Calculated properties

Task: estimate the HSE12s result for the (100) face of ordered Mg0.4Cd0.6S (space group I-4m2) (6.1 Å thick layer).
Answer: VBM depth below vacuum 6.55 eV

Q: What does r²SCAN+rVV10 give for PdCa2 (space group P31m)?
A: The mean density of states in a window of roughly ±0.4 eV centred on EF is 0.454 states/eV per atom.

Q: What does PBEsol+DMFT give for InNiSb (space group F-43m)?
A: The largest persistent d-electron local moment in the paramagnet is 0.052 μ_B and the largest instantaneous d-shell magnetic moment is 0.953 μ_B.

Task: estimate the DFT-r2SCAN result for neutral Ag_{Au} (site 4 of 5) in Ag3Au12Pd (space group P4/mmm) (32-atom supercell, referenced to the pure elements).
Answer: defect formation energy -0.11 eV

Q: What does DFT-PBEsol give for Fe3As (space group Pm-3m)?
A: The magnetic moment per atom is 1.59 μB/atom.

Task: estimate the vdW-DF result for Cd8LuS9 (space group R3m) (pair in the far arrangement) (remark: doubtful: it includes the strain energy of another functional's geometry).
Answer: defect pairing energy (negative when pairing is favourable) 0.310 eV

Task: estimate the DFT-HSE06 result for a neutral Sn vacancy in Ca3SnF2 (space group Cmcm) (24-atom cell) (remark: doubtful: the moment doesn't fit the electron count, so bands are partly filled on this k-mesh).
Answer: calculated largest gap near EF 0.392 eV, calculated electronic gap between occupied and empty levels 0.000 eV, net spin magnetic moment per cell 1 μ_B and largest on-site spin moment 0.033 μ_B

Task: estimate the DFT-r2SCAN result for GaAlAgPd6 (space group Fmm2).
Answer: avg. distance from Ga to its 12 NNs 2.743 Å